Simulation summary

MnPd2Li (Fm-3m) by PW91 -> density of states within about 0.2 eV of the Fermi level 0.299 states/eV per atom, mean Fermi velocity 6.164 10⁵ m/s, spin polarisation near the Fermi level -9.42 %, largest spin moment on one atom 3.752 μB
MnS (R-3m), P substituting for S, 1 in 14 by DFT (PBE) (remark: doubtful: it includes the strain energy of another functional's geometry) -> substitution energy 1.79 eV
InGaSSe (R3m), sheet, 1 layer by PBE+D3 -> formation energy -0.56 eV/atom
SnHfO4 (Cmmm), (100) surface, 10.2 Å film by HSE06@PBE -> electron affinity 5.64 eV
WSSe, $\mathrm{V_{S}}^{0}$ in a sheet, pure-element reservoirs, 36-atom supercell by DFT (PBE) (remark: doubtful: it includes the strain energy of another functional's geometry) -> formation energy 3.20 eV
Ge$_{3}$Bi$_{3}$SbAs$_{2}$Se$_{12}$, 2D sheet by DFT (PBEsol) (remark: doubtful) -> ionization potential 4.90 eV
Na$_{6}$MnCl$_{8}$ (Fm$\bar{3}$m), $\mathrm{V_{Cl}}^{0}$ (6-fold site), supercell of 30 atoms by HSE06 hybrid DFT -> calculated widest gap near the Fermi level 3.276 eV, calculated gap between filled and empty levels 0.623 eV, net spin moment of the cell 9 μB, largest spin moment on one atom 4.487 μB
BaSr2Hg3 (P-3m1) by DFT (PBEsol) -> resistivity times mean free path, ρλ (along c) 16.17 10⁻¹⁶ Ω m², energy of mixing from SrHg and BaHg in the Pm-3m structure 4.834 meV/atom
C54 TiSi2 (Fddd), (100) surface, 4.8 Å film by DFT (PBE) -> work function 3.94 eV [experimental value: TiSi2 (Fddd): work function = 4 eV]
In4Al2Se3S3 (Cm) by PBE+D3 -> hole mass (harmonic mean over directions) 0.987 m_e
L10 MgIn(110) slab, 9.3 Å slab by DFT (PBE) -> density of states within about 0.2 eV of the Fermi level 0.456 states/eV per atom
wurtzite MgTe(11$\bar{2}$0) slab (P6$_{3}$mc), 11.4 Å slab by r2SCAN meta-GGA -> mean distance to the nearest neighbour 2.751 Å, distance between the film's outermost nuclei 9.474 Å, shortest distance between two atoms 2.711 Å
Co$_{2}$NiSi$_{6}$(100) slab (I4/mmm), 7.6 Å slab by DFT (PBEsol) (remark: doubtful: it includes the strain energy of another functional's geometry) -> surface energy 1.90 J/m2
Sb$_{2}$Te$_{3}$ (R$\bar{3}$m), 2D sheet, 1L nanosheet by DFT-LDA -> calculated smallest direct gap 0.832 eV
TiAl$_{5}$ (P$\bar{6}$2m) by MACE-MPA-0 (machine-learned potential) -> volume 16.2 Å³/atom
rock-salt VC(001) slab, 8.3 Å slab by DFT (PBE) -> density of states within about 0.2 eV of the Fermi level 0.606 states/eV per atom